- amorphous SiO₂ with 4.1 OH/nm², reaction O-H* + MoO2Cl2 → O-MoO2Cl* + HCl at a full inhibitor layer of phenylphosphonic acid (bound by PhPO3H2 + OH* → PC6H6O3* + H2O; 3.4 per nm²), 1.45 nm² surface unit cell, gas-phase pressure of 10 Pa: transition-state theory on HSE06-D3(BJ)//r2SCAN+rVV10 (remark: not checked against measurements; a higher saddle may lie on the way; a surface atom is drawn up, over an unknown barrier; an unconfirmed saddle; one patch of a glass that a learned potential made; the slab has a lower form; with estimated vibrations) log10[k(400 °C)/s⁻¹] for the adsorbed precursor state reacting -5.3
- clean TiN(100), reaction [C6H5N]H* + Ru(EtCp)(NC4H4) → [C6H5N]Ru(NC4H4)* + EtCpH (Ru(EtCp)(NC4H4) = (ethylcyclopentadienyl)(pyrrolyl)ruthenium) at a full inhibitor layer of aniline (bound by aniline → C6H6N* + ½ H2; 4.5 per nm²), less one molecule per cell,, 1.78 nm² surface unit cell, gas-phase pressure of 10 Pa: transition-state theory on optB88-vdW//r2SCAN+rVV10 (remark: not checked against measurements; from a constrained structure, not a true saddle; with estimated vibrations) log10[k(250 °C)/s⁻¹] for the adsorbed precursor state reacting -15.4
- distorted bare cubic TaN(100) surface, reaction Hf(NMe2)4 → Hf(NMe2)3* + NMe2* (Hf(NMe2)4 = tetrakis(dimethylamido)hafnium) at a full inhibitor layer of 3-hexyne (bound by hexyne → C6H9* + ½ H2; 3.2 per nm²), less one molecule per cell,, 1.54 nm² surface unit cell, gas-phase pressure of 10 Pa: transition-state theory on rev-vdW-DF2//r2SCAN+rVV10 (remark: not checked against measurements; from a constrained structure, not a true saddle; its electronic state is in doubt; the ideal slab's distortion is peculiar to this cell; with estimated vibrations) log10[k(250 °C)/s⁻¹] for the adsorbed precursor state reacting -6.6
- amorphous Si₂N₂O surface terminated with 1.7 NH₂, 3.4 OH and 3.4 NH groups per nm², reaction O-[C3H9Si]* + Ru(EtCp)2 → O-Ru(EtCp)* + [C3H9Si]EtCp (Ru(EtCp)2 = bis(ethylcyclopentadienyl)ruthenium) at a full inhibitor layer of (dimethylamino)trimethylsilane (bound by SiMe3(NMe2) + H* → SiC3H9* + C2H7N; 2.5 per nm²), 1.18 nm² surface unit cell, gas-phase pressure of 10 Pa: transition-state theory on HSE06-D3(BJ)//r2SCAN+rVV10 (remark: not checked against measurements; from a constrained structure, not a true saddle; its edge-sharing tetrahedra may be unusually reactive; one patch of a glass that a learned potential made; the slab has a lower form; with estimated vibrations) log10[k(250 °C)/s⁻¹] for the adsorbed precursor state reacting -40.7
- bare Ru(0001) slab, reaction HfCl4 → HfCl3* + Cl* at a full inhibitor layer of 1-octanethiol (bound by OctSH → C8H17S* + ½ H2; 5.7 per nm²), 1.57 nm² surface unit cell, gas-phase pressure of 10 Pa: transition-state theory on optB88-vdW//r2SCAN+rVV10 (remark: not checked against measurements; from a constrained structure, not a true saddle; the top may be a constrained point on the way into the layer; with estimated vibrations) log10[k(250 °C)/s⁻¹] for the adsorbed precursor state reacting -19.4
- bare Mo(110) slab, reaction MoO2Cl2 → MoOCl2* + O* at a full inhibitor layer of pinacolborane (bound by HBpin → BC6H12O2* + ½ H2; 2.6 per nm²), 1.54 nm² surface unit cell, gas-phase pressure of 10 Pa: transition-state theory on rev-vdW-DF2//r2SCAN+rVV10 (remark: not checked against measurements; from a constrained structure, not a true saddle; its electronic state is in doubt; the adsorbed precursor is ionized, so this holds only at about one per cell; the top may be a constrained point on the way into the layer; with estimated vibrations) log10[k(400 °C)/s⁻¹] for the adsorbed precursor state reacting -1.7
- 0.50 ML O/W(110) in the (2×1) phase (3-fold hollow sites), reaction Hf(NMe2)4 → Hf(NMe2)3* + NMe2* (Hf(NMe2)4 = tetrakis(dimethylamido)hafnium) at a full inhibitor layer of aniline (bound by aniline → C6H6N* + ½ H2; 3.5 per nm²), 1.70 nm² surface unit cell, gas-phase pressure of 10 Pa: transition-state theory on optB88-vdW//r2SCAN+rVV10 (remark: not checked against measurements; from a constrained structure, not a true saddle; the inhibitors move aside, over an unknown barrier; with estimated vibrations) log10[k(250 °C)/s⁻¹] for the adsorbed precursor state reacting -16.1
- amorphous HfO₂ with 6.7 OH/nm², reaction HfCl4 → HfCl3* + Cl* at a full inhibitor layer of dichlorodimethylsilane (bound by SiMe2Cl2 + H* → SiC2H6Cl* + HCl; 3.3 per nm²), 1.19 nm² surface unit cell, gas-phase pressure of 10 Pa: transition-state theory on optB88-vdW//r2SCAN+rVV10 (remark: not checked against measurements; an unconfirmed saddle; one patch of a glass that a learned potential made; with estimated vibrations) log10[k(250 °C)/s⁻¹] for the adsorbed precursor state reacting -9.6
- hydroxylated monoclinic ZrO₂(1̄11) facet bearing 4.5 bridging OH groups per square nanometer, reaction O-[C3H9Si]* + MoO2Cl2 → O-MoO2Cl* + [C3H9Si]Cl at a full inhibitor layer of (dimethylamino)trimethylsilane (bound by SiMe3(NMe2) + H* → SiC3H9* + C2H7N; 3.0 per nm²), 1.33 nm² surface unit cell, gas-phase pressure of 10 Pa: transition-state theory on HSE06-D3(BJ)//r2SCAN+rVV10 (remark: not checked against measurements; from a constrained structure, not a true saddle; the top may be a constrained point on the way into the layer; with estimated vibrations) log10[k(400 °C)/s⁻¹] for the adsorbed precursor state reacting 4.3, log10 of the reactive sticking coefficient at 400 °C -10.1
- amorphous MoO3 with 4.1 OH per nm² (a model of molybdenum's native oxide), reaction Ru(tmm)(CO)3 → Ru(tmm)(CO)2* + CO (Ru(tmm)(CO)3 = tricarbonyl(trimethylenemethane)ruthenium) at a full inhibitor layer of butanethiol (bound by BuSH + OH* → C4H9S* + H2O; 4.1 per nm²), less one molecule per cell,, 1.46 nm² cell, gas at 10 Pa: transition-state theory on optB88-vdW//r2SCAN+rVV10 (remark: not checked against measurements; from a constrained structure, not a true saddle; one patch of a glass that a learned potential made; with estimated vibrations) log10[k(250 °C)/s⁻¹] for the adsorbed precursor state reacting -6.4
- NH₂/NH-terminated amorphous Si₃N₄ (4.3 NH₂/nm², 4.3 NH/nm²), reaction N-H* + HfCp(NMe2)3 → N-Hf(C5H5)(NMe2)2* + HNMe2 (HfCp(NMe2)3 = (cyclopentadienyl)tris(dimethylamido)hafnium) at a full inhibitor layer of octylphosphonic acid (bound by OctPO3H2 + NH2* → PC8H18O3* + NH3; 4.3 per nm²), less one molecule per cell,, 1.16 nm² surface unit cell, gas-phase pressure of 10 Pa: transition-state theory on optB88-vdW//r2SCAN+rVV10 (remark: not checked against measurements; from a constrained structure, not a true saddle; its edge-sharing tetrahedra may be unusually reactive; one patch of a glass that a learned potential made; the reference layer relaxed to a lower form; the slab has a lower form; with estimated vibrations) log10[k(250 °C)/s⁻¹] for the adsorbed precursor state reacting -52.3
- bare Cu(100) slab, reaction [C4H9S]* + Ru(tmm)(CO)3 → [C4H9S]Ru(tmm)(CO)2* + CO (Ru(tmm)(CO)3 = tricarbonyl(trimethylenemethane)ruthenium) at a full inhibitor layer of butanethiol (bound by BuSH → C4H9S* + ½ H2; 5.9 per nm²), 1.01 nm² surface unit cell, gas-phase pressure of 10 Pa: transition-state theory on optB88-vdW//r2SCAN+rVV10 (remark: not checked against measurements; from a constrained structure, not a true saddle; with estimated vibrations) log10[k(250 °C)/s⁻¹] for the adsorbed precursor state reacting -47.8
- amorphous TiO2 with 4.1 OH per nm², reaction Ru(C6H6)(chd) → Ru(C6H6)* + chd (Ru(C6H6)(chd) = (benzene)(1,3-cyclohexadiene)ruthenium), 1.46 nm² cell, gas at 10 Pa: transition-state theory on rev-vdW-DF2//r2SCAN+rVV10 (remark: this method missed its lab check on sticking probabilities; a higher saddle may lie on the way; a lower path may exist; an upper limit; its electronic state is in doubt; one patch of a glass that a learned potential made) log10[k(250 °C)/s⁻¹] for the adsorbed precursor state reacting 1.9
- amorphous Al₂O₃ with 7.2 OH per nm² after the reaction O-H* + CoCp2 → O-Co(C₅H₅)* + CpH, reaction Co(C5H5)* + H2 → CoH(C5H5)* + H* (with that H on an atom that held the fragment), 1.11 nm² surface unit cell, gas-phase pressure of 10 Pa: transition-state theory on HSE06-D3(BJ)//r2SCAN+rVV10 (remark: not checked against measurements; includes a rearrangement of the surface; one patch of a glass that a learned potential made; the precursor's own reaction is doubtful; the reference surface isn't in its lowest form; the slab has a lower form; with estimated vibrations) log10[k(250 °C)/s⁻¹] for the adsorbed precursor state reacting 9.7
- hydroxylated wurtzite ZnO(0001), with 5.6 bridging OH per nm², reaction HfCl4 → HfCl3* + Cl* at a full inhibitor layer of butanethiol (bound by BuSH + OH* → C4H9S* + H2O; 5.5 per nm²), 1.44 nm² cell, gas at 10 Pa: transition-state theory on optB88-vdW//r2SCAN+rVV10 (remark: not checked against measurements; a higher saddle may lie on the way; an unconfirmed saddle; other bonds change too; the polar slab has an unscreened field; with estimated vibrations) log10[k(250 °C)/s⁻¹] for the adsorbed precursor state reacting -13.1
- Si₀.₅Ge₀.₅(100)(2×1) at 1 ML H coverage (one H on each dimer atom), reaction Si3H8 → SiH(SiH3)2* + H* (opening one of the surface's Si-Ge bonds), 1.22 nm² surface unit cell, gas-phase pressure of 10 Pa: transition-state theory on rev-vdW-DF2//r2SCAN+rVV10 (remark: this method missed its lab check on sticking probabilities; one random arrangement of the alloy; with estimated vibrations) log10[k(250 °C)/s⁻¹] for the adsorbed precursor state reacting -4.6
- bare Pt(111) slab, reaction Ru(tmm)(CO)3 → C7H5O3Ru* + H* (by C-H scission; Ru(tmm)(CO)3 = tricarbonyl(trimethylenemethane)ruthenium) at a full inhibitor layer of butylphosphonic acid (bound by BuPO3H2 → PC4H10O3* + ½ H2; 4.8 per nm²), 1.67 nm² surface unit cell, gas-phase pressure of 10 Pa: transition-state theory on optB88-vdW//r2SCAN+rVV10 (remark: not checked against measurements; from a constrained structure, not a true saddle; with estimated vibrations) log10[k(250 °C)/s⁻¹] for the adsorbed precursor state reacting -43.5
- 4H-SiC(0001) with each outermost Si atom capped by a single OH, reaction O-H* + Ru(PhEt)(Et-chd) → O-Ru(Et-chd)(PhEt·H)* (Ru(PhEt)(Et-chd) = (1-ethyl-1,4-cyclohexadiene)(ethylbenzene)ruthenium), 0.98 nm² surface unit cell, gas-phase pressure of 10 Pa: transition-state theory on rev-vdW-DF2//r2SCAN+rVV10 (remark: this method missed its lab check on sticking probabilities; a lower path may exist; crowded by its periodic images; on the hexagonally stacked one of this polytype's two terraces; with estimated vibrations) log10[k(250 °C)/s⁻¹] for the adsorbed precursor state reacting -9.1
- disordered RuO2 layer on Ru(0001), with 3.8 OH per nm² (a model of ruthenium's native oxide), reaction [C5H5N]* + Ru(tmm)(CO)3 → [C5H5N]Ru(tmm)(CO)2* + CO (Ru(tmm)(CO)3 = tricarbonyl(trimethylenemethane)ruthenium) at a full inhibitor layer of pyridine (bound by pyridine → pyridine*; 1.9 per nm²), 1.57 nm² cell, gas at 10 Pa: transition-state theory on optB88-vdW//r2SCAN+rVV10 (remark: not checked against measurements; an upper limit; from a constrained structure, not a true saddle; its electronic state is in doubt; one patch of a glass that a learned potential made; other bonds change too; the reference layer relaxed to a lower form; the true top may be higher; with estimated vibrations) log10[k(250 °C)/s⁻¹] for the adsorbed precursor state reacting -14.1
- bare Co(0001) slab, reaction [C4H9O3P]H* + MoO2Cl2 → [C4H9O3P]MoOCl2(OH)* at a full inhibitor layer of butylphosphonic acid (bound by BuPO3H2 → PC4H10O3* + ½ H2; 5.4 per nm²), 1.47 nm² surface unit cell, gas-phase pressure of 10 Pa: transition-state theory on optB88-vdW//r2SCAN+rVV10 (remark: not checked against measurements; a higher saddle may lie on the way; an unconfirmed saddle; with estimated vibrations) log10[k(400 °C)/s⁻¹] for the adsorbed precursor state reacting -6.2